compound  space group  system  theory  remark  result
BaNi2P2  I4/mmm  (101) surface, 7.5 Å film  PBE  -  surface energy σ 0.73 J m-2
AlNbN2Br2  Pm  sheet, 2 layers  vdW-DF-cx  -  cleavage energy E_cl 0.40 J m-2
(110) tetragonal Sc2ZnPb surface  P4/mmm  7.4 Å film  LDA  doubtful: it includes the strain energy of another functional's geometry  surface energy σ 1.18 J m-2
2H-MoTe2  P63/mmc  neutral Mo vacancy, 24-atom cell  rev-vdW-DF2  -  avg. 1NN radial relaxation around the defect (+ outward, − inward) -0.070 angstrom; largest displacement of a host atom 0.085 angstrom